First-principles data

In the lab, BiSe (P-3m1) shows a density of 7.98 g/cm³. hexagonal bismuth monoselenide [#194] was studied in GGA-PBEsol, where its density equals 8.969 g/cm³, its mean distance to the nearest neighbour equals 3.044 Å, its lattice constant a equals 3.842 Å, its lattice constant c equals 8.341 Å and its mean distance from the Bi site to its 6 nearest neighbours equals 3.044 Å.
Within GGA-PBE, tetragonal tantalum dioxyfluoride [#131] is found to have a volume of 15.4 Å³/atom.
rhombohedral AgAu3O2 [#166] was studied in r²SCAN+rVV10, where its hole mass (harmonic mean over directions) equals 0.355 m_e, its shear modulus (Hill average) equals 6.57 GPa, its Young's modulus (Hill average) equals 19.23 GPa, its elastic constant C11 equals 99.12 GPa and its elastic constant C12 equals 73.06 GPa.
rhombohedral SnSi6C7 [#160] (at 4 GPa) was studied in r²SCAN, where its hole mass (harmonic mean over directions) equals 0.607 m_e.